Simulation summary

According to r2SCAN, BaSr3Pd in Pm-3m has a reflectivity (450 nm) of 43 %, a reflectivity (550 nm) of 62 %, a reflectivity (633 nm) of 53 % and a reflectivity (650 nm) of 53 %.

According to r2SCAN+rVV10, SrAgBi2 in P4/nmm has an ω_p of 4.32 eV, an rms band velocity at the Fermi level of 6.09 ×10⁵ m/s, a product of resistivity and mean free path of 18.2 ×10⁻¹⁶ Ω m², a min. plasma freq. of 2.99 eV, a max. plasma freq. of 4.85 eV and a resistivity–mean free path product along the best axis of 15.4 ×10⁻¹⁶ Ω m².

At the r2SCAN+rVV10 level, La6OsCl10 in P-1 shows a m_e* of 3.20 m0.

At the r2SCAN level, MoCo4Ni15 in P4/mmm shows a volume per atom of 10.9 Å^3/atom.

According to r2SCAN+rVV10, La4TeSeS2 in P2/m has an ω_p of 2.66 eV, an rms band velocity at the Fermi level of 4.52 ×10⁵ m/s, a product of resistivity and mean free path of 33.5 ×10⁻¹⁶ Ω m², a min. plasma freq. of 1.66 eV, a max. plasma freq. of 3.10 eV and a resistivity–mean free path product along the best axis of 25.6 ×10⁻¹⁶ Ω m².

At the r2SCAN level, TiAl in Pmma shows a (ρλ)_max (worst transport axis) of 26.2 ×10⁻¹⁶ Ω m².

At the r2SCAN+SOC level, Y(SeO3)F in P21/m shows a r2SCAN band gap with spin-orbit coupling of 4.45 eV.

At the r2SCAN level, Fe2Co in Cmmm shows a shear modulus of elasticity of 113 GPa, a Young modulus of 285 GPa, a Poisson's ratio ν of 0.26, a crystallographic density D_x of 8.27 g/cm^3, an incompressibility K of 199 GPa and a universal anisotropy index (5G_V/G_R + K_V/K_R − 6) of 0.44.

At the r2SCAN+rVV10 level, CaOsBr6 in C2/m shows an absolute local spin moment on Os including SOC of 1.21 μB.

At the r2SCAN+rVV10 level, NaBiZnTe3 in P21/m shows a ΔE_f of -0.54 eV/atom.

At the r2SCAN level, HfSiS in P4/nmm shows an electric field gradient V_zz at Hf of -2.37 ×10²¹ V/m², an asymmetry parameter of the electric field gradient at Hf of 0.00, a modulus of the hafnium nuclear quadrupole coupling e²Qq/h of 193 MHz, a highest nuclear quadrupole resonance frequency of hafnium of 41.5 MHz, an electric field gradient V_zz at Si of -4.52 ×10²¹ V/m² and an asymmetry parameter of the electric field gradient at Si of 0.00.

At the r2SCAN level, Mg5Pd6Pt in Immm shows a C44 of 69.5 GPa, a C55 of 62.3 GPa and a C66 of 70.1 GPa.

At the HSE06 level, Cs2Sn2O3 in Pnma shows a calculated bandgap energy of 3.41 eV.

According to r2SCAN, ZrPd5 in C2/m has an imaginary part of the interband dielectric function at 0.5 eV of 39, an imaginary part of the interband dielectric function at 0.75 eV of 38, an imaginary part of the interband dielectric function at 1 eV of 36, an imaginary part of the interband dielectric function at 1.25 eV of 32, an imaginary part of the interband dielectric function at 1.5 eV of 28 and an imaginary part of the interband dielectric function at 2 eV of 27.

At the r2SCAN+rVV10 shifted to the HSE06 gap level, C20H10CoN12 in P-1 shows a n(589 nm) at 33° from c of 1.64, a principal refractive index at 589 nm (46° from a) of 1.77 and a refractive index for 589 nm light polarised at an angle of 24° to the b-axis of 1.95.

According to r2SCAN, Ca6Zn5Sn in Immm has a real part of the dielectric constant at a wavelength of 633 nm of -4.8 and an imaginary permittivity ε″ at 633 nm of 12.

According to r2SCAN+SOC, FeS2 in C2/m has a SOC-induced valence-band spin splitting of 0.00 meV, a coefficient α of the SOC-induced valence-band spin splitting of 0.00 eV Å, a SOC-induced conduction-band spin splitting of 0.00 meV and a conduction-band spin-splitting coefficient α of 0.00 eV Å.

At the r2SCAN level, NpO(AsO4) in C2/c shows a hole effective mass along [101] of 6.3 m0 and a b-axis hole mass m_h,b of 7.2 m0.

According to r2SCAN, Y3Pt2Si3 in Cmcm has a bulk modulus of 114 GPa.

According to r2SCAN+rVV10, RbBaVSe4 in P2_1/m has an average QTAIM atomic volume of Rb of 28.6 Å^3, an average QTAIM atomic volume of Ba of 27.1 Å^3, an average QTAIM atomic volume of V of 10.6 Å^3 and an average QTAIM atomic volume of Se of 37.9 Å^3.

At the r2SCAN level, RuRh2Pt6 in C2/m shows a D(E_F) with spin-orbit interaction of 1.42 per eV per atom and a cohesion energy calculated with SO coupling of 5.28 eV/atom.

At the r2SCAN level, CoPd5As in P4/mmm shows an absorption cross section per unit volume of a small sphere in water from 400 to 700 nm of 14 μm²/μm³ and an absorption cross section per unit volume of a small sphere in water from 700 to 1350 nm of 4.0 μm²/μm³.

According to r2SCAN, KTcF6 in P312 has a volume per atom of 18.6 Å^3/atom.

According to HSE06, Na2Y2SnS6 in C2/m has a calculated smallest direct gap of 2.58 eV, a calculated E_g^SOC of 2.33 eV and a calculated min. direct gap (incl. SOC) of 2.58 eV.